Calculated properties

DFT-PBEsol run on Hf0.5Zr0.5O2 (polar orthorhombic, No. 29) doped with Y on 6.25% of cation sites and Cl on 3.12% of anion sites, fully relaxed, one Hf15Zr15Y2O62Cl2 special quasirandom structure (SQS), single-domain, x_1 along the long axis and x_3 along P, with P referenced to fluorite (remark: not checked against measurements) finished: d33 = -2.8 pm/V, d31 = -2.5 pm/V, d32 = -2.8 pm/V, d15 = -2.8 pm/V, d24 = 7.7 pm/V, effective thin-film piezoelectric constant d33,f, clamped in plane, along c = -4.54 pm/V
r²SCAN+rVV10 run on polar orthorhombic (Pca21) ZrO2 with Ho on 18.8% of the cation sites and compensating vacancies on 4.69% of the O sites, fully relaxed, one Zr26Ho6O61 special quasirandom structure (SQS), single-domain, x_1 along the long axis and x_3 along P, with P referenced to fluorite (remark: not checked against measurements; the polar phase is strongly distorted; a more distorted form of the stress-free polar phase is lower) finished: d33 = -0.8 pm/V, d31 = 5.2 pm/V, d32 = -2.1 pm/V, d15 = 5.3 pm/V, d24 = 13.9 pm/V, effective thin-film piezoelectric constant d33,f, clamped in plane, along c = -0.22 pm/V
r²SCAN+rVV10 run on wurtzite GaN with 8.33% Be and 8.33% Hf on the cation sublattice, single-domain, fully relaxed Ga40Be4Hf4N48 supercell, one special quasi-random structure (remark: this method missed its lab check) finished: d33 = 4.0 pm/V, d31 = -1.8 pm/V, d15 = -3.0 pm/V, effective thin-film piezoelectric constant d33,f, clamped in plane, along c = 2.81 pm/V
r²SCAN+rVV10 run on polar orthorhombic (Pca21) ZrO2 with N on 1.56% of the anion sites and H on 1.56% of the anion sites, stress-free, Zr32O62NH cell, single domain, axis 1 the long one and 3 along the polarization as counted from fluorite (remark: not checked against measurements) finished: d33 = -2.1 pm/V, d31 = -2.2 pm/V, d32 = -3.2 pm/V, d15 = -2.7 pm/V, d24 = 8.0 pm/V, effective thin-film piezoelectric constant d33,f, clamped in plane, along c = -3.81 pm/V
DFT-r2SCAN run on Sc,Mo-codoped polar orthorhombic ZrO2 (Pca2₁) with 12.5% Sc and 6.25% Mo on the cation sites, fully relaxed, one Zr26Sc4Mo2O64 special quasirandom structure (SQS), single-domain, x_1 along the long axis and x_3 along P, with P referenced to fluorite (remark: not checked against measurements; uncertain, as one strain is very soft) finished: d33 = -3.2 pm/V, d31 = -10.2 pm/V, d32 = -3.7 pm/V, d15 = -8.5 pm/V, d24 = 7.3 pm/V
DFT-HSE06 run on polar orthorhombic (Pca21) ZrO2 with Sc on 12.5% of the cation sites and W on 6.25% of the cation sites, stress-free, one quasi-random Zr26Sc4W2O64 cell, single domain, axis 1 the long one and 3 along the polarization as counted from fluorite (remark: not checked against measurements) finished: d33 = -2.5 pm/V, d31 = -9.6 pm/V, d32 = -2.6 pm/V, d15 = -8.9 pm/V, d24 = 5.1 pm/V, effective thin-film piezoelectric constant d33,f, clamped in plane, along c = -5.01 pm/V
r²SCAN+rVV10 run on ZrO2 (polar orthorhombic, No. 29) doped with Y on 3.12% of cation sites and H on 1.56% of anion sites, fully relaxed, one Zr31YO63H special quasirandom structure (SQS), single-domain, x_1 along the long axis and x_3 along P, with P referenced to fluorite (remark: not checked against measurements) finished: d33 = -2.6 pm/V, d31 = -2.2 pm/V, d32 = -3.2 pm/V, d15 = -2.7 pm/V, d24 = 8.2 pm/V, effective thin-film piezoelectric constant d33,f, clamped in plane, along c = -4.34 pm/V
DFT-PBEsol run on polar orthorhombic (Pca21) ZrO2 with Na on 6.25% of the cation sites and compensating vacancies on 4.69% of the O sites, fully relaxed, one Zr30Na2O61 special quasirandom structure (SQS), single-domain, x_1 along the long axis and x_3 along P, with P referenced to fluorite (remark: not checked against measurements) finished: d33 = -0.7 pm/V, d31 = -0.3 pm/V, d32 = -4.0 pm/V, d15 = 0.5 pm/V, d24 = 9.7 pm/V, effective thin-film piezoelectric constant d33,f, clamped in plane, along c = -2.15 pm/V
r²SCAN+rVV10 run on ferroelectric orthorhombic HfO2 (space group Pca21) with 3.12% of the anion sites occupied by S, σ = 0, Hf32O62S2 simulation cell, monodomain, direction 1 = longest axis, direction 3 = +P defined from the fluorite structure (remark: not checked against measurements) finished: d33 = -2.9 pm/V, d31 = -1.7 pm/V, d32 = -2.2 pm/V, d15 = -2.0 pm/V, d24 = 7.8 pm/V, effective thin-film piezoelectric constant d33,f, clamped in plane, along c = -4.18 pm/V
DFT-PBEsol run on Zn,W-codoped polar orthorhombic ZrO2 (Pca2₁) with 6.25% Zn and 6.25% W on the cation sites, fully relaxed, one Zr28Zn2W2O64 special quasirandom structure (SQS), single-domain, x_1 along the long axis and x_3 along P, with P referenced to fluorite (remark: not checked against measurements) finished: d33 = -2.3 pm/V, d31 = -5.3 pm/V, d32 = -2.9 pm/V, d15 = -4.1 pm/V, d24 = 10.8 pm/V, effective thin-film piezoelectric constant d33,f, clamped in plane, along c = -4.74 pm/V
DFT-HSE06 run on Sr,W-codoped polar orthorhombic Hf0.5Zr0.5O2 (Pca2₁) with 3.12% Sr and 3.12% W on the cation sites, fully relaxed, one Hf15Zr15SrWO64 special quasirandom structure (SQS), single-domain, x_1 along the long axis and x_3 along P, with P referenced to fluorite (remark: not checked against measurements) finished: d33 = -2.1 pm/V, d31 = -9.1 pm/V, d32 = -1.5 pm/V, d15 = -6.0 pm/V, d24 = 6.3 pm/V, effective thin-film piezoelectric constant d33,f, clamped in plane, along c = -4.42 pm/V
DFT-r2SCAN run on HfO2 (polar orthorhombic, No. 29) doped with La on 12.5% of cation sites and F on 6.25% of anion sites, fully relaxed, one Hf28La4O60F4 special quasirandom structure (SQS), single-domain, x_1 along the long axis and x_3 along P, with P referenced to fluorite (remark: not checked against measurements) finished: d33 = -0.9 pm/V, d31 = -5.1 pm/V, d32 = -1.2 pm/V, d15 = -3.5 pm/V, d24 = 6.9 pm/V, effective thin-film piezoelectric constant d33,f, clamped in plane, along c = -2.84 pm/V